Simulation summary

At the r²SCAN+rVV10 level, Sc4N in C2/c shows a ρ of 3.27 g/cm³, a formation energy with respect to competing phases of 103 meV atom⁻¹, a cohesive energy Ec of 5.14 eV/atom and a total DOS at the Fermi energy of 0.84 per eV per atom.
At the r²SCAN level, Al3TiN4 in Pm-3m (remark: the magnetic order is undecided) shows a largest atom-resolved magnetic moment of 0.14 μB, a μ_0M_s of 0.04 T, an abs((N_↑ − N_↓)/(N_↑ + N_↓)) at EF of 8 % and an E(lowest non-FM order) − E(FM) of 1 meV per magnetic atom.